r2SCAN run on PrScSb (space group I4/mmm, no. 139) finished: E_form = -1.16 eV per atom
HSE06 run on ZrScC₄ (space group P6/mmm, no. 191) finished: E_form = 0.64 eV per atom
r2SCAN run on In₂Si₇ (space group P3̄1m, no. 162) finished: E_form = 0.73 eV per atom
r²SCAN+D3(BJ) run on W₄S₆TeSe (space group P1, no. 1) finished: E_form = -0.81 eV per atom